Simulation summary

Crystal, Space group, Case, Method, Remark, Result, experimental value
TaSi7C8, "R3m, no. 160", "nitrogen-for-carbon substitution (site 7 of 8), 3.12% N substitution", r²SCAN+SOC, -, DOS near EF (about ±0.4 eV) 0.105 states/eV per atom, -
SiO2 (silicon(IV) oxide), "I-42d, no. 122", "lithium-for-silicon substitution, 25% Li substitution", hybrid DFT (HSE06), -, theoretical largest eigenvalue gap in the neighborhood of the Fermi level 3.519 eV; theoretical electronic gap between occupied and empty levels 0.000 eV; total magnetic moment per cell 3 Bohr magnetons; largest local magnetic moment (spin contribution) 0.615 Bohr magnetons, undoped SiO2 (phase not stated): band gap 9.0 eV (300 K)
WAl3, Pmm2, "neutral Al vacancy (site 1 of 3), 32-atom cell, Al-rich", hybrid DFT (HSE06), doubtful: it includes the strain energy of another functional's geometry, defect formation energy 1.25 eV, -
Mg2Zn3S2Te3, "R3m, no. 160", "(11-20) surface plane, 8.4 Å slab", DFT (r2SCAN), -, CBM depth below vacuum 3.24 eV, -
Ti2Mo3, "R-3m, no. 166", "(11-20) surface plane, 13.2 Å slab", hybrid DFT (HSE06), doubtful: it includes the strain energy of another functional's geometry, γ_surf 2.58 J/m2, -
Nb2AuC, "R-3m, no. 166", "cadmium-for-gold substitution, 1 of 7 replaced", hybrid DFT (HSE06), -, energy of substitution 0.30 eV, -
LaPtAs, "P-6m2, no. 187", -, N12, -, enthalpy of formation -1.29 eV atom⁻¹, -
Mg6Pt5Ag, "P2/m, no. 10", "(001) surface plane, 6.8 Å slab", HISS, doubtful, DOS near EF (about ±0.2 eV) 0.259 states/eV per atom, -
Pt2Ni3, "I4/mmm, no. 139", "(101) surface plane, 10.6 Å slab", DFT-PBEsol, -, total magnetic moment per atom 0.55 μB per atom, -
InGa4As4Sb, Imm2, "(100) surface, 8.3 Å film", DFT (r2SCAN), -, valence band maximum below the vacuum level 4.95 eV, -
Sc3CuAl2, -, "(101) film, about 12 Å thick ({310} on the underlying cubic axes), with Ga for the outermost Al", DFT-PBEsol, -, ⟨dNN⟩ 2.739 Å; thickness t measured between outermost atomic centres 11.17 Å; nearest-neighbour distance from a substitution site to the rest of the slab 2.742 Å, -
Nb5Ga3, -, "(101) film, about 11 Å thick, with W for the outermost Nb", DFT (r2SCAN), -, DOS near EF (about ±0.2 eV) 0.777 states/eV per atom, -
Cd4Hg2Se3Te3, "Pm, no. 6", "neutral vacancy on the cadmium sublattice (next to 1 Se and 3 Te), supercell of 24 atoms", DFT-PBEsol, -, theoretical electronic gap between occupied and empty levels 0.000 eV, -
Sr2TeH2, "I4/mmm, no. 139", "(100) surface plane, 12.3 Å slab", mBEEF, doubtful: it includes the strain energy of another functional's geometry, γ_surf 0.84 J/m2, -
MgAgCu2, I-4m2, "(100) surface, 5.8 Å film", hybrid DFT (HSE06), -, theoretical band gap 0.00 eV, -
KBaSb, "F-43m, no. 216", "(110) surface plane, 17.3 Å slab", MGGAC, -, CBM depth below vacuum 1.61 eV, -
alpha-phosphorus(V) nitride, "C2/c, no. 15", "tin-for-phosphorus substitution (site 1 of 2), 1 of 12 replaced", DFT (r2SCAN), -, theoretical largest eigenvalue gap in the neighborhood of the Fermi level 3.763 eV; theoretical electronic gap between occupied and empty levels 0.028 eV, "P3N5 (amorphous): optical gap 5.1 eV (film, approximate value)"
Ta4WC2N3, "P3m1, no. 156", "neutral vacancy on the tantalum sublattice (site 2 of 4), 40-atom supercell, elemental reference states", DFT (r2SCAN), -, defect formation energy 4.01 eV, -
In2SeS, P63mc, "sheet, 2 layers", rVV10, -, me* 0.18 m₀, -
UHg2, P6/mmm, "(11-20) surface, 5.1 Å film", DFT (r2SCAN), -, DOS near EF (about ±0.2 eV) 0.826 states/eV per atom; spin polarization near the Fermi level 9.86 %; largest local magnetic moment (spin contribution) 3.152 Bohr magnetons, -
RhIn2S4, Imma, "Cl substituting for S (next to 3 In and 1 Rh), 1 in 16", PET-OMAD-S (machine-learned potential), -, energy of substitution -0.36 eV, -
RbCuH2, Fd-3m, -, hybrid DFT (HSE06), -, Hill shear modulus 22.77 GPa; polycrystalline Young's modulus (Hill) 56.96 GPa; Poisson's ratio (Hill) 0.251; polycrystalline P-wave velocity 4.055 km s⁻¹; polycrystalline shear wave velocity 2.339 km s⁻¹; Debye temperature derived from elastic moduli 313.1 K, -
PtPd3Te5Se3, P1, -, DFT (LDA), doubtful: it includes the strain energy of another functional's geometry, ΔH_mix relative to PtPd3Te8 (C2/m) and PtPd3Se8 (C2/m) 5.487 meV/atom, -
Rh3CuAl4, "Pmmm, no. 47", -, SCAN+rVV10, -, DOS near EF (about ±0.4 eV) 0.343 states/eV per atom, -
Sn2TeSe6, "C2/m, no. 12", -, TASK, -, harmonic mean of the directional hole effective masses 0.575 m₀, -
Cd4HgSe5, I-4m2, -, Stillinger-Weber (force field), -, elastic constant C44 32.61 GPa; Poisson's ratio (Hill) 0.273; polycrystalline P-wave velocity 3.817 km s⁻¹; polycrystalline shear wave velocity 2.132 km s⁻¹; Debye temperature derived from elastic moduli 233.4 K, -
RuSn2, "I4/mcm, no. 140", "(100) surface plane, 12.7 Å slab", r²SCAN+SOC, -, DOS near EF (about ±0.2 eV) 0.690 states/eV per atom, -
Pd2AuTe6, "P-31m, no. 162", -, PET-OMAD-S (machine-learned potential), -, Hill shear modulus 29.90 GPa; polycrystalline Young's modulus (Hill) 78.96 GPa; elastic constant C11 124.1 GPa; elastic constant C12 50.25 GPa; elastic constant C13 57.57 GPa; elastic constant C33 87.34 GPa, -
W2Rh9Zn, "P4/mmm, no. 123", "gallium-for-zinc substitution, 1 of 4 replaced", DFT-PBEsol, -, DOS near EF (about ±0.4 eV) 0.745 states/eV per atom, -
LiAgSb2O4, Pm, -, DFT-PBEsol, -, ε(0) 16.2, -
Y8SiAs4S3, R-3m, "Bi substituting for As (site 1 of 2), 1 in 8", SG4, doubtful: it includes the strain energy of another functional's geometry, energy of substitution 1.81 eV, -
Pd2Te2SeS, P3m1, "sheet, 2 layers", DFT (LDA), doubtful, WF 5.95 eV, -